First-principles data

## otherwise clean Si0.5Ge0.5(001)-(2×1) coherently strained to Si (−2.0% strain), reaction Al(CH3)2* → AlCH3* + CH3* (decomposition of an adsorbed fragment; the group's CH3 moves to a surface Si atom that is three or more bonds from its site, and its Al atom bonds to a surface Si atom that is two bonds from its site) at the two atoms of one dimer (Si-Al(CH3)2 and Si-CH3), 2.36 nm² cell
transition-state theory on HSE06-D3(BJ)//r2SCAN+rVV10 results
remark: r2SCAN+rVV10 missed its lab check on barriers; a state with two lone dangling bonds may have a lower, spin-polarized form; one random arrangement of the alloy; the surface rearranged as it relaxed
log₁₀ of the first-order rate constant for crossing the barrier from the start of the path, in s⁻¹, at 400 °C: 9.2
log₁₀ of the first-order rate constant for crossing the barrier from the start of the path, in s⁻¹, at 600 °C: 9.9
log₁₀ of the first-order rate constant for crossing the barrier from the start of the path, in s⁻¹, at 800 °C: 10.4
log₁₀ of the first-order rate constant for crossing the barrier from the start of the path, in s⁻¹, at 1000 °C: 10.7